Simulation summary

When ZrCuP2 (P4/nmm) is calculated with DFT-r2SCAN (remark: metallic, and in good metals electrons carry most of the heat), the electronic thermal conductivity by Wiedemann Franz at 300 K is 26 W/(m K), the bulk over shear modulus is 2.04, the longitudinal sound speed is 6.24 km/s, the transverse sound speed is 3.40 km/s, the mean sound speed is 3.79 km/s, the Debye temperature is 457 K and the minimum lattice thermal conductivity is 1.2 W/(m K).

We ran DFT-r2SCAN on trigonal PtRhSb2 (No. 164) (remark: metallic, and in good metals electrons carry most of the heat) and found that its electronic thermal conductivity by Wiedemann Franz at 300 K is 35 W/(m K), its bulk over shear modulus is 3.17, its longitudinal sound speed is 4.32 km/s, its transverse sound speed is 2.04 km/s, its mean sound speed is 2.29 km/s, its Debye temperature is 252 K and its minimum lattice thermal conductivity is 0.64 W/(m K).